Hf2TiFe6Sn3 (Immm)
functional: HSE06
mixing energy relative to TiFe₂Sn and HfFe₂Sn in the Fm3̄m structure: 8.844 meV/atom